* O5SbTa (Pm, #6), +3.6% [010] uniaxial strain: DFT-PBE mean transverse strain -0.137 %
* SnSi2O6 (C2), +1% uniaxial strain along [100]: PBE0@PBE calculated smallest direct gap 6.026 eV